## BeZn2Te3 (Imm2)
HSE12 results
calculated band gap: 3.0 eV

## Cd2Zn3SSe4 (C2), (100) surface, 4.6 Å film
DFT (r2SCAN) results
electron affinity: 4.6 eV

## (11-20)-oriented Co4PdNi surface (P3m1), 7.6-Å-thick slab
DFT (PBEsol) results
mean distance to the nearest neighbour: 2.386 Å
distance between the film's outermost nuclei: 6.949 Å
shortest distance between two atoms: 2.338 Å

## BaY2S3 (P-3m1)
MACE-MPA-0 (machine-learned potential) results
elastic constant C44: 54.80 GPa
Poisson's ratio (Hill average): 0.266
longitudinal speed of sound in a polycrystal: 5.071 km/s
transverse speed of sound in a polycrystal: 2.862 km/s
elastic Debye temperature: 325.4 K